Simulation summary

1. C8H10F3N3O4 (space group P1): r²SCAN+rVV10 E_f -0.67 eV atom⁻¹
2. Ba5AuP (space group P21/m): r²SCAN+rVV10 E_f -0.65 eV atom⁻¹
3. TiTeO3F2 (space group P21/m): r²SCAN+rVV10 shifted to the HSE06 gap refractive index in the long-wavelength limit 2.00, high-frequency dielectric constant ε∞ 4.00, 589 nm refractive index 2.06, zero-frequency electronic birefringence Δn(0) 0.209, birefringence (λ = 589 nm) 0.234, Abbe number Vd 23
4. LaBiSb (space group Cmcm): r²SCAN+rVV10 average Bader volume per La atom 23.8 Å³, average Bader volume per Bi atom 36.1 Å³, average Bader volume per Sb atom 32.0 Å³
5. SrRhCuZn (space group R3m): r2SCAN bandwidth of hyperbolic dispersion 0.00 eV, ⟨ε2^inter⟩ (800–2500 nm) 20
6. Rb2AcPuS4 (space group P2/m): r²SCAN+rVV10 effective density of states in the valence band at room temperature 1.2e+20 cm⁻³, separation of the two highest valence bands in the VBM spin channel 0.00 eV, separation of the valence-band edges of the two spin channels 1.58 eV
7. CsLi2I2Cl (space group Cmcm): r²SCAN+rVV10 average Bader volume per Cs atom 41.6 Å³, average Bader volume per Li atom 3.8 Å³, average Bader volume per I atom 57.2 Å³, average Bader volume per Cl atom 38.9 Å³
8. Tl3As2Br9 (space group Cm): r²SCAN+rVV10 electron density-of-states effective mass 0.37 mₑ, CB effective density of states at room temperature 5.6e+18 cm⁻³, energy difference between the first and second conduction bands 0.71 eV, hole eff. mass 1.2 mₑ, hole DOS effective mass 2.6 mₑ, effective density of states in the valence band at room temperature 1e+20 cm⁻³
9. TiNi3Al2 (space group P4/mmm): r2SCAN magnetic moment 0.00 μB per atom
10. CaPd6Au2 (space group P42/mnm): r2SCAN L* value 79, redness (a*) 0.00, CIE 1976 b* coordinate 5, C*ab 5
11. C16H26Cl2CoN2O2 (space group P-1): r²SCAN+rVV10 electron density-of-states effective mass 10 mₑ, CB effective density of states at room temperature 8.2e+20 cm⁻³, energy distance to the next-lowest conduction band with the same spin orientation 1.13 eV, separation between the spin-up and spin-down conduction band minima 1.64 eV, hole eff. mass 6.2 mₑ, hole DOS effective mass 3.4 mₑ
12. TlIn2Br2Cl (space group I4/mmm): r²SCAN+rVV10 shifted to the HSE06 gap refractive index in the long-wavelength limit 2.37, high-frequency dielectric constant ε∞ 5.63, 589 nm refractive index 2.63, zero-frequency electronic birefringence Δn(0) 0.041, birefringence (λ = 589 nm) 0.079, absorption threshold for vertical transitions at α = 1 μm⁻¹ 1.71 eV